{"formula": "hydroxylated w-ZnO(0001) with a bridging OH coverage of 5.6 nm⁻²", "case": "surface Zn atom (bonded to H and 3 O; 1.0 Å below the adsorbate-free surface's top heavy atom) beside reacted SiHMe3 (split into C3H9Si (on O) and H (on Zn)), at a coverage of 0.92/nm²", "xc": "PBEsol ΔSCF on r2SCAN+rVV10 geometries", "remark": "its lab check passed, but had no case like this; the slab has an unscreened polarization field; the slab's own field lowers the top's lines by roughly 0.2 eV against the substrate's; other products may be lower", "Zn 2p3/2 BE shift from the substrate signal [eV]": -0.07}